bare Pt(111) slab, HfCl4 adsorbed on a full inhibitor layer of 3-hexyne (bound by hexyne → C6H9* + ½ H2; 3.0 per nm²), less one molecule per cell,, in-plane cell area 1.67 nm²
functional: r2SCAN+rVV10
shortest distance from the molecule's Cl to the surface's Pt: 2.45 Å
shortest distance from the molecule's Hf to the surface's Pt: 2.67 Å
height of the precursor's Hf above the undisturbed layer's top heavy atom: -1.6 Å
net Bader charge of the adsorbed molecule: -0.08 e